First-principles data

Crystal  System  Functional  Remark  Cu 2p3/2 core-electron binding energy (CEBE) from EF on a scale anchored to one measured line [eV]  EB(Cu 2p3/2) − EB(substrate Cu 2p3/2) [eV]
bare Cu(111)  surface Cu atom (bonded to 9 Cu, and to Br of the adsorbate; level with the adsorbate-free surface's top heavy atom; one of 4 alike) beside intact adsorbed TiBr4, coverage 1.14 per nm²  RPBE ΔSCF on r2SCAN+rVV10 geometries  its lab check passed, but had no case like this  932.63  -0.18